First-principles data

1. baddeleyite-type HfO2, nearest-neighbor Nb_Hf–V_O pair, charge 0, spin 1/2, on the O site with 4 Hf at a mean 2.20 Å, about C1 symmetry, nucleus: Hf with 7 O at 2.04 to 2.24 Å, 3.4 Å from the atom with the most spin: r2SCAN on HSE06 geometries (remark: hardly checked against measurements for such a metal; the isotropic part lacks core polarization) isotropic hyperfine coupling constant of ¹⁷⁷Hf 13.2 MHz, ¹⁷⁷Hf dipolar HFC A_dip (A∥ = A_iso + 2A_dip) 0.21 MHz
2. isolated slab with 6 metal-atom layers built from bulk P21/c Hf0.5Zr0.5O2 in the (-111) orientation, Hf and Zr in alternate planes, with 2 H2O taken up on each face, doped with 1 Ge for Hf per 44 Å² cell, dopants in the outermost cation layer at the face with the higher vacuum level before doping: r2SCAN on r2SCAN+rVV10 geometries (remark: not checked against measurements; includes a lasting rearrangement of the host; sensitive to the arrangement of H) change with doping in E_vac(high) − E_vac(low), with high and low denoting the faces as ranked before doping -0.43 eV
3. In-Ga-Zn oxide (amorphous, 1:4:1 metal atomic ratio), Ga atom (bonded to 4 O at 1.81 to 1.86 Å), non-defective cell, melt-quench realization 8: HSE06 on r2SCAN geometries (remark: such values missed their lab check; a learned potential made the glass) ⁷¹Ga QCC (C_Q) 18.6 MHz
4. reaction SiHCl3* → SiHCl2* + Cl* on Si-terminated TaSi2(10-12) precovered with 7.9 CH3O per nm², in-plane cell area 1.53 nm²: RPBE//rev-vdW-DF2 (remark: the surface itself rearranges; the layer rearranges into a lower form than its reference; an adsorbed state may be short-lived; the layer has a lower arrangement that the search missed; counts from the reactant's rearranged layer; the top may be too high, as its layer is in a higher form than the reactant's; the search may have missed a lower arrangement of the layer; may include a further rebuilding of the surface; the barrier may be too low, as DFT didn't follow the whole path; the reactant is unbound in this method, so this means little; the top lies below the separated reactants or products) activation barrier relative to the adsorbed reactant 1.21 eV
5. bixbyite In2O3 (Ia-3, #206), Se_O defect, overall spin moment 1 μB when the defect charge is +3, 0 μB when it is +2, metastable arrangement when it is +2: HISS (remark: it has rearranged away from the named sites; one charge is never the lowest (negative U)) total mass-weighted distortion ΔQ (+3/+2) 5.52 amu^½ Å, maximum atomic displacement between charge states +3 and +2 0.38 Å
6. SiO2(101) surface (α-cristobalite) bearing 4.9 OH/nm² as single silanols, reaction O-Mn(EtCp)* + NH3 → O-Mn(NH2)* + EtCpH (co-reactant's ligand exchange; following O-H* + Mn(EtCp)2 → O-Mn(EtCp)* + EtCpH; the grafted Mn is bonded to one O and one OH of the surface), A = 1.63 nm² per surface cell: rev-vdW-DF2//r2SCAN+rVV10 (remark: not checked against measurements; other bonds change too) ΔE_rxn from the separated reactants to the separated products -0.18 eV, E(adsorbed products) − E(separated reactants), before desorption -1.02 eV, E_des (product) 0.84 eV
7. polar orthorhombic (Pca21) HfO2 with Sc on 6.25% of the cation sites and compensating vacancies on 1.56% of the O sites, (001) film at -1% biaxial strain, one quasi-random Hf30Sc2O63 cell, uniform polarization reversal with the polar and spacer layers swapping roles: r2SCAN+rVV10 cell volume per cation at the saddle point 32.65 Å3, calculated VBM–CBM gap (at the transition state) 4.51 eV
8. interstitial N2 molecule in 1:1:4 amorphous In-Ga-Zn oxide (ratio In:Ga:Zn), ε_F at the CBM, chemical potential taken from N2 gas: HSE06 (remark: a learned potential made the glass; not checked against measurements; without dispersion) standard deviation of the formation energy across sites adjacent to voids in charge state 0 0.30 eV
9. the aqueous equilibrium [Ru(C3H4N2)(H2O)5]²⁺ + C3H4N2 ⇌ [Ru(C3H4N2)2(H2O)4]²⁺ + H2O, ligand, in any protonation state: pyrazole: r2SCAN-D4/SMD//B3LYP-D4 with no outer waters (remark: the same calculation in ωB97M-V/SMD missed its lab check; the method's mean absolute error on like measurements is 10.1 log units) base-10 logarithm of the binding constant K at 25 °C 10.9
10. cluster of 5 titanium atoms on the otherwise adsorbate-free (110) face of rutile TiO2, lowest-lying isomer found, unreacted with the support: r2SCAN+rVV10 (remark: this method missed its lab check; rests on an intact structure that is metastable against reacting with the surface; depends on the slab's thickness) energy per atom relative to the bulk metal 0.01 eV, E_bind per atom, free-atom reference (positive = stable) 4.86 eV, E_frag (3 + 2 atoms, fragments adsorbed) -0.38 eV
11. a single O adatom on monolayer MoSe2: PBEsol (remark: the same calculation in r2SCAN+rVV10 missed its lab check on barriers) surface migration energy by the hopping mechanism, easiest direction 1.783 eV
12. alpha-GaN, nearest-neighbor Cd_Ga–Sn_Ga pair, charge 0, atom: Cd with 4 N at 2.16 to 2.21 Å, part of the defect: r²SCAN Cd Bader charge q (ground state) 0.98 e
13. beta-Ga2O3, nearest-neighbor Al_Ga–Ca_Ga pair, charge 0, spin 1/2, on the Ga site with 6 O at a mean 2.00 Å and the Ga site with 6 O at a mean 2.00 Å, about C1 symmetry, nucleus: Ga with 4 O at 1.79 to 1.88 Å, 3.37 Å from the atom with the most spin: PBEsol on HSE06 geometries nuclear quadrupole coupling constant (NQCC) of gallium-69 23.0 MHz, net unpaired spin inside the atomic Voronoi polyhedron -0.002 electrons
14. SiH2I2 adsorbed on Si-terminated MnP-type RhSi(011) (axes b < a < c) precovered with 4.4 CH2CHCH2 per nm², in-plane cell area 1.58 nm²: rev-vdW-DF2 (remark: this method missed its lab check on clean surfaces; an adsorbed state may be short-lived; it may split as it lands; it binds differently on the clean surface) adsorption energy penalty vs. the clean surface (positive = weaker binding) 0.29 eV
15. W (Pm-3n), I migration by the interstitial mechanism, at the highest saddle for diffusion in three dimensions, I next to 10 W, host W displaced off the lattice sites: r²SCAN lower vibrational energy ħω of I perpendicular to the migration path (host atoms fixed) 26 meV, energy ħω of the higher of the two I modes transverse to the diffusion path (frozen lattice) 44 meV
16. amorphous InZnO_x (In/Zn = 1/2), O atom (of a hydroxyl; neighbours Zn at 2.11 Å (which has 5 O), Zn at 2.13 Å (4 O), In at 2.32 Å (5 O); H at 0.989 Å; 0.99 Å from the defect) at interstitial H (charge +1; as a hydroxyl; nearest metals Zn at 2.4 Å, Zn at 2.5 Å, Zn at 2.6 Å, In at 2.7 Å and Zn at 3.0 Å): r2SCAN with half a core hole (remark: such values missed their lab check; a learned potential made the glass) defect-induced shift of the same atom's O K-edge onset 1.89 eV, change in oxygen K-edge X-ray absorption centroid energy from that of the same atom without the defect 1.42 eV
17. wurtzite GaN with Li on 16.7% of the cation sites and Ta on 16.7% of the cation sites, stress-free, one quasi-random Ga32Li8Ta8N48 cell, single domain: r2SCAN+rVV10 (remark: this method missed its lab check; functionals disagree widely) d33 8.9 pm/V, effective thin-film piezoelectric constant d33,f, clamped in plane, along c 6.05 pm/V
18. wurtzite ZnO, Ru_Zn defect, charge 0, spin 2, about Cs symmetry, nucleus: O with 4 Zn at 1.96 to 1.98 Å, 5.0 Å from the atom with the most spin, mean of 4 alike: r2SCAN on HSE06 geometries net unpaired spin inside the atomic Voronoi polyhedron 0.003 electrons
19. Al(CH3)3I* → Al(CH3)2I* + CH3* on the Al/Cu-terminated η2-CuAl(001) surface, indexed with b < c < a: harmonic transition-state theory on rev-vdW-DF2 (remark: this method missed its lab check on barriers) 200 °C forward rate constant, log10(k/s⁻¹) 9.6, 300 °C forward rate constant, log10(k/s⁻¹) 10.2, 400 °C forward rate constant, log10(k/s⁻¹) 10.7, log₁₀(k_−1/s⁻¹), reverse step, per site with θ = 1 for each reacting adsorbate, T = 300 °C 3.5
20. SiH2I2 adsorbed on Co/Si-terminated CoSi(100) precovered with 1.9 (Cp) per nm², 1.56 nm² cell: rev-vdW-DF2 (remark: this method missed its lab check on clean surfaces; it may split as it lands) adsorption energy E_ads (negative = bound) -2.49 eV
21. CuAu-type In0.5Ga0.5As, nearest-neighbor Zn_Ga–H_i pair, In and Ga in alternate (001) planes (the real alloy is mostly random), charge 0, Cs symmetry, local vibrational mode: the highest of 3, mainly a stretch of As-H: RPBE at r2SCAN's lattice harmonic frequency calculated in the 64-atom host supercell with one k-point 2048 cm-1
22. Ru (P63/mmc), Cu-O pair (Cu on Ru's site and interstitial O), 96-site supercell, 1.86 Å apart, sharing no host neighbours, O beside 3 Ru: r²SCAN (remark: not checked against measurements; the interaction reaches far, so further shells and periodic images may matter) E_bind (> 0 attractive, < 0 repulsive) 0.218 eV
23. gas-phase dissociative ionization e⁻ + NbCl5(NHMe2) → NbCl5⁺ + HNMe2 + 2 e⁻: PBE0-D3(BJ)//ωB97X-D3(BJ) (remark: not checked against measurements) thermochemical threshold at 0 K 11.20 eV
24. reaction Ti(N(CH3)2)2Cl2* → Ti(N(CH3)2)2Cl* + Cl* on Al-terminated Al3Ti(110) precovered with 8.6 Cl per nm², in-plane cell area 1.4 nm²: r2SCAN+rVV10//rev-vdW-DF2 (remark: the same calculation in rev-vdW-DF2 missed its lab check on clean surfaces' barriers; the surface itself rearranges; the layer rearranges into a higher form than its reference, and a lower one may exist; may include a further rebuilding of the surface; the layer is metastable; only an estimate, as no saddle converged) activation barrier relative to the adsorbed reactant 1.58 eV, TS energy vs. gas-phase reactant 0.90 eV
25. Sc,F-codoped polar orthorhombic Hf0.5Zr0.5O2 (Pca2₁) with Sc on 3.12% of cation sites and F on 1.56% of anion sites, stress-free, one Zr16Hf15ScO63F SQS, monodomain, 1 = long axis, 3 = polarization direction with fluorite as the nonpolar reference: PBEsol (remark: not checked against measurements) d33 -2.1 pm/V, d31 -2.4 pm/V, d32 -2.4 pm/V, d15 -2.9 pm/V, d24 8.2 pm/V, effective thin-film piezoelectric constant d33,f, clamped in plane, along c -3.69 pm/V
26. amorphous GaZnO_x (Ga/Zn = 1/2), O atom (bonded to 2 Ga and 2 Zn; 3.49 Å from the defect) at an O vacancy (charge +2; the missing O was bonded to 4 Zn; nearest metals Zn at 1.9 Å, Zn at 2.1 Å, Zn at 2.4 Å, Zn at 3.0 Å and Zn at 3.3 Å): HSE06 on r2SCAN geometries (remark: such values missed their lab check; a learned potential made the glass) ¹⁷O QCC (C_Q) -3.66 MHz
27. gas-phase protolysis Ti(N(CH3)2)2Cl2 + HCOOH → Ti(N(CH3)2)2(HCOO)Cl + HCl: PBE0-D3(BJ)//ωB97X-D3(BJ) (remark: the same calculation in ωB97M-V missed its lab check on activation energies; the saddle lies below the separated products; a lower saddle may exist) H(TS) − H(separated reactants) at 298 K on the singlet (S = 0) surface -1.4 kJ mol⁻¹
28. AlH3(N(CH3)3) adsorbed on Al-terminated Al3Ta(110) precovered with 5.7 I per nm², in-plane cell area 1.4 nm²: rev-vdW-DF2 (remark: the layer rearranges into a higher form than its reference, and a lower one may exist; an adsorbed state may be short-lived) shortest Al(adsorbate)–Al(surface) bond length 3.04 Å, d(H_ads–Ta_surf), shortest 1.85 Å, d(H_ads–Al_surf), shortest 1.74 Å, length of the Al–N bond in the adsorbed state 2.10 Å, length of the C–N bond in the adsorbed state 1.49 Å, longest Al-H bond length in the adsorbate 1.82 Å
29. chlorinated α-Al2O3(0001) bearing 5.1 nm⁻² terminal Cl and 5.1 nm⁻² bridging OH, reaction O-H* + WF6 → O-WF5* + HF (first ligand exchange), in-plane supercell area of 1.37 nm²: rev-vdW-DF2//r2SCAN+rVV10 (remark: not checked against measurements; includes a rearrangement of the surface) pre-reaction adsorption energy (negative = energetically favorable) -0.31 eV
30. rutile SnO2 (P42/mnm), N on O's site next to N on O's site, charge +2, spin 1, about C1 symmetry, nucleus: N with 1 N at 1.28 Å and 2 Sn at 2.12 to 2.34 Å, part of the defect and with the most spin: r2SCAN on HSE06 geometries (remark: in a test radical the isotropic part was over 25% off the all-electron value) a_iso(¹⁴N) 28.7 MHz, nitrogen-14 anisotropic hyperfine parameter (A∥ − a)/2 -12.0 MHz
31. abstraction SiH(CH3)3(g) + CF3(g) → Si(CH3)3(g) + CHF3(g): ωB97X-D3(BJ) Si–H interatomic distance for the bond that reacts in the first reactant 1.49 Å, Mayer bond order of the first reactant's reacting silicon–hydrogen bond 0.94, Hirshfeld charge q_Si in reactant 1 0.36 e
32. Mo(CH3)F5* dissociation into MoF5* and CH3* on Mo(111): optB88-vdW//rev-vdW-DF2 (remark: the same calculation in rev-vdW-DF2 missed its lab check; a lower path, on which other bonds change too, may exist; only an estimate, as no saddle converged) activation barrier relative to the adsorbed reactant 1.15 eV